{"formula": "MnCu4ZnGa2", "sg": "P4/mmm", "xc": "PBEsol", "net moment [μB per atom]": 0.40}
{"formula": "L10 CoNi", "sg": "P4/mmm", "case": "1/1 SL", "xc": "PBEsol", "net moment [μB per atom]": 1.14, "experiment": "Co0.5Ni0.5 (alloy, Fm-3m): saturation moment per atom = 1.14 μB"}